[DFT (r2SCAN)] half-Heusler TiCoSb (space group F-43m), +2.4% biaxial strain in the (001) plane: elastic strain energy = 18.18 meV/atom, mean in-plane stress σ∥ (positive = tensile) = 7.051 GPa
[SevenNet-l3i5 (machine-learned potential)] L12 Pd3Ti, +1% (001) biaxial strain: elastic strain energy = 1.832 meV/atom, mean in-plane stress σ∥ (positive = tensile) = 1.897 GPa
[DFT (r2SCAN)] Cs2F5Zn (space group P4/mmm, no. 123), +1% (001) biaxial strain: elastic strain energy = 0.455 meV/atom, mean in-plane stress σ∥ (positive = tensile) = 0.296 GPa
[PET-OMat-S+D3(BJ) (machine-learned potential)] GaAl3BP5 (space group R3m), +1% biaxial strain in the (0001) plane: elastic strain energy = 2.223 meV/atom, mean in-plane stress σ∥ (positive = tensile) = 1.917 GPa
[DFT (PBEsol)] pyrochlore Lu2O7Ti2, (001) plane strained biaxially by +1%, remaining dimensions unchanged: elastic strain energy = 3.359 meV/atom, mean in-plane stress σ∥ (positive = tensile) = 4.687 GPa
[WC] O8TiZn6 (space group Fm-3m, no. 225), +1.5% [111] uniaxial strain, lateral dimensions fixed: elastic strain energy = 1.705 meV/atom, axial stress under uniaxial loading (tensile positive) = 3.719 GPa
[DFT (r2SCAN)] Al4NAs3 (space group Amm2), +1.5% biaxial strain in the (001) plane: elastic strain energy = 3.101 meV/atom, mean in-plane stress σ∥ (positive = tensile) = 1.726 GPa
[DFT (PBEsol)] Cl6LiNa2Rh (space group R3, no. 146), +1.6% [0001] uniaxial strain, lateral dimensions fixed: elastic strain energy = 0.392 meV/atom, axial stress under uniaxial loading (tensile positive) = 0.329 GPa
[GFN1-xTB (tight binding)] GaO (space group Immm, no. 71), +4.5% (001) biaxial strain (remark: doubtful: it relaxed to a cell whose proportions differ from the given one's by over 8%): elastic strain energy = 27.87 meV/atom, mean in-plane stress σ∥ (positive = tensile) = 6.512 GPa
[DFT (PBEsol)] beta-Mg2Si, (111) plane strained biaxially by +2%, remaining dimensions unchanged: elastic strain energy = 7.131 meV/atom, mean in-plane stress σ∥ (positive = tensile) = 2.591 GPa
[DFT (r2SCAN)] CdHg5S4Te2 (space group P3m1), +3% uniaxial strain along [11-20], other dimensions held: elastic strain energy = 5.277 meV/atom, axial stress under uniaxial loading (tensile positive) = 1.940 GPa
[DFT (r2SCAN)] InGa5Sb6 (space group R3), -2% biaxial strain in the (0001) plane: elastic strain energy = 9.544 meV/atom, mean in-plane stress σ∥ (positive = tensile) = -2.668 GPa